Simulation summary

* hexagonal TiRu₃ intermetallic in P6₃/mmc, on the lattice of MoRu3: DFT (PBEsol) frequency of the lowest Γ-point optical mode (negative values denote imaginary frequencies) 101.9 cm⁻¹
* monoclinic Cd₃Ga₃Sb₃SeS₂ in Cm: DFT (r2SCAN) harmonic mean of the directional hole effective masses 0.118 m₀, maximum zone-centre phonon frequency ω_max of the modelled cell 300.1 cm⁻¹, mixing energy relative to CdGaSbSe and CdGaSbS in the R3m structure -0.168 meV per atom
* L12 PtPd₃, -3% biaxial strain in the (001) plane, other dimensions held: EAM (force field) strain energy 47.08 meV per atom, average in-plane normal stress (+ tensile, − compressive) -18.65 GPa
* rhombohedral barium indium lead chloride BaIn₂PbCl₆ in R3, on the lattice of SrIn2PbCl6: hybrid DFT (HSE06) theoretical bandgap energy 3.97 eV